DFT results

HSE06 predicts that CoAlCr4S8 in F-43m has a theoretical energy band gap of 1.28 eV. HSE06 gives BaCr2O7 in C2/c a theoretical energy band gap of 4.07 eV. r2SCAN gives Li3SbO4 in P2/c a theoretical energy band gap of 4.10 eV. HSE06 gives Cs2TcBr6 in Fm-3m a theoretical energy band gap of 2.73 eV.